Simulation summary

1. cyclo[C(C(C)(CH₃))CHCHC(CH₃)CHCH]* + O* → cyclo[C(C(C)(CH₃))CHCHC(CH₂)CHCH]* + OH* on Ru(0001): harmonic transition-state theory on optB88-vdW//rev-vdW-DF2 (remark: the same calculation in rev-vdW-DF2 missed its lab check on barriers) log10 of the forward rate constant in s⁻¹ at 200 °C, per site at unit coverages -3.7, log10 of the forward rate constant in s⁻¹ at 300 °C, per site at unit coverages -0.8, log10 of the forward rate constant in s⁻¹ at 400 °C, per site at unit coverages 1.3, 300 °C reverse rate constant per site at unit coverages, log10(k/s⁻¹) 3.2
2. the reaction SiF3CH3* → SiF2CH3* + F* on Si-terminated Mo3Si(110): harmonic transition-state theory on optB88-vdW//rev-vdW-DF2 (remark: the same calculation in rev-vdW-DF2 missed its lab check on barriers) base-10 logarithm of the forward reaction rate constant in s⁻¹ at 200 °C 2.2, base-10 logarithm of the forward reaction rate constant in s⁻¹ at 300 °C 3.9, base-10 logarithm of the forward reaction rate constant in s⁻¹ at 400 °C 5.1, 300 °C reverse rate constant per site at unit coverages, log10(k/s⁻¹) 3.8, reactive sticking coefficient at 300 °C (log10) -8.4
3. surface decomposition of Al(CH₃)BrCl* to Al(CH₃)Cl* + Br* on the Al termination of Al₃Ta(110): harmonic transition-state theory on r²SCAN+rVV10//rev-vdW-DF2 (remark: the same calculation in rev-vdW-DF2 missed its lab check on barriers) base-10 logarithm of the forward reaction rate constant in s⁻¹ at 200 °C 7.6, base-10 logarithm of the forward reaction rate constant in s⁻¹ at 300 °C 8.5, base-10 logarithm of the forward reaction rate constant in s⁻¹ at 400 °C 9.1, 300 °C reverse rate constant per site at unit coverages, log10(k/s⁻¹) 11.8, reactive sticking coefficient at 300 °C (log10) 0.0
4. the reaction SiH2OCH(CH3)2* → SiHOCH(CH3)2* + H* on Si-terminated C54-TiSi2(111): harmonic transition-state theory on RPBE//rev-vdW-DF2 base-10 logarithm of the forward reaction rate constant in s⁻¹ at 200 °C 8.9, base-10 logarithm of the forward reaction rate constant in s⁻¹ at 300 °C 9.7, base-10 logarithm of the forward reaction rate constant in s⁻¹ at 400 °C 10.2, 300 °C reverse rate constant per site at unit coverages, log10(k/s⁻¹) 8.0